According to rMS-RPBEl, Cu3Ni3Sn2 in Pm, no. 6 has a density of states within about 0.4 eV of the Fermi level of 0.507 states/eV per atom.
According to rSCAN, a Ta dopant on a Ni site (Ta_Ni) (14-fold site) in Ti3Ni4 in R-3, no. 148 (site fraction 1/16) has a density of states within about 0.4 eV of the Fermi level of 0.918 states/eV per atom.